- InAsO3 (R3m, No. 160): DFT (r2SCAN) mean In Bader volume 12.8 Å^3, mean As Bader volume 18.0 Å^3, mean O Bader volume 15.4 Å^3